{"formula": "ThCl4 (thorium chloride)", "sg": "#141", "case": "H in an interstitial position (H_i)", "xc": "HSE06", "charge-state transition level (-1/+1) referenced to the VBM [eV]": 3.10, "charge-state transition level (-1/+1) under the CBM [eV]": 2.21}
{"formula": "GaCdSbSe", "sg": "#160", "case": "Mg dopant on a Ga site (Mg_Ga)", "xc": "r2SCAN+rVV10 with HSE06 band edges", "charge-state transition level (-1/0) referenced to the VBM [eV]": 0.03, "charge-state transition level (-1/0) under the CBM [eV]": 0.94}
{"formula": "BaMo(PO4)2", "sg": "P-1", "case": "(110) surface, ending in O over O, from the bulk band edges", "xc": "r2SCAN+U", "VBM depth below vacuum [eV]": 6.74}
{"formula": "CaSe2O5", "sg": "#61", "case": "Li dopant on a Ca site (Li_Ca)", "xc": "r2SCAN with HSE06 band edges", "charge-state transition level (-1/0) referenced to the VBM [eV]": 1.23, "charge-state transition level (-1/0) under the CBM [eV]": 3.67}